When Pb on Zn's site in zinc-blende ZnSe [F-43m] (charge 0) is calculated with r2SCAN, the Se Bader charge averaged over 4 atoms located 2.9 Å from the center of the defect is -0.83 e, the Zn Bader charge averaged over 11 atoms located 4.1 Å from the center of the defect is 0.80 e and the Se Bader charge averaged over 4 atoms located 4.7 Å from the center of the defect is -0.80 e.